DFT results

With rev-vdW-DF2, we obtain for the Te_S + V_S pair on opposite faces of a free-standing 2H-MoS₂ monolayer (remark: not checked against measurements) a charge-neutral formation energy, solid Te and α-S references of 4.11 eV.

Calculations on Ag-for-Mo substitution in a freestanding 2H-phase MoTe₂ monolayer with HSE06 hybrid DFT (remark: a lower bound, as the guest's own compounds aren't counted; not checked against measurements) yield a formation energy of the neutral defect, Mo-rich, relative to face-centred cubic Ag of 3.95 eV and a formation energy of the neutral defect, Te-rich, relative to face-centred cubic Ag of 2.95 eV.